Computed values

Within MACE-MPA-0 (machine-learned potential), MnFeAu₄Ga₂ in P4/mmm, No. 123 (remark: doubtful: it relaxed to a cell whose proportions differ from the given one's by over 8%) is found to have a volume of 16.4 Å³/atom.
Within PBEsol, Sc3GaAl3P7 in R3m is found to have a hole mass (harmonic mean over directions) of 0.456 m_e.